Task: estimate the r2SCAN with spin–orbit coupling result for electrons in MgTi4(PO4)6 [R-3] (remark: The electrons are so heavy that they may hop rather than move in bands, which the calculation assumes).
Answer: highest power factor over relaxation time (300 K) 2.4 ×10¹⁰ W/(m K² s), highest power factor over relaxation time (600 K) 2.7 ×10¹⁰ W/(m K² s) and highest power factor over relaxation time (900 K) 2.7 ×10¹⁰ W/(m K² s)

Q: What does r2SCAN with spin–orbit coupling give for electrons in K(HF)(H2PO4) [P21/c]?
A: The highest power factor over relaxation time (300 K) is 3.0 ×10¹⁰ W/(m K² s), the highest power factor over relaxation time (600 K) is 8.5 ×10¹⁰ W/(m K² s) and the highest power factor over relaxation time (900 K) is 16 ×10¹⁰ W/(m K² s).